[r²SCAN] PtCoW (Imm2, no. 44): formation energy from the elements = -0.08 eV per atom
[r²SCAN] MgPd6Au2 (P42/mnm): formation energy from the elements = -0.29 eV per atom
[r²SCAN] RhLaCa₂O₆ (P2₁/c, no. 14): formation energy from the elements = -2.45 eV per atom
[r²SCAN] NpNaK₂O₅ (Immm, no. 71): formation energy from the elements = -2.32 eV per atom